Compound	Space group	Functional	Remark	TO phonon at Γ [cm⁻¹]	expt.
zinc-blende AlP	F-43m	PBE0	-	444	zone-centre TO phonon = 54.6 meV (300 K)
NaCl-type CaSe	-	hybrid DFT (HSE06)	-	177	zone-centre TO phonon = 168 cm⁻¹
zinc-blende AlSb	-	r2SCAN0	-	324	zone-centre TO phonon = 319 cm⁻¹ (zincblende)
rock-salt LiCl	#225	revPBE	-	137	zone-centre TO phonon = 191 cm⁻¹ (table mostly at 300 K)
B1 LiBr	-	r2SCAN+D4	-	167	zone-centre TO phonon = 170.9 cm⁻¹ (300 K)
rock-salt CrN	-	PBE+U	-	368	-
CrBr3	R-3	r2SCAN+D4	the highest polar mode's	304	-
B2 CsI	-	revPBE+D3	-	54.3	zone-centre TO phonon = 62 cm⁻¹ (infrared reflectivity oscillator fit)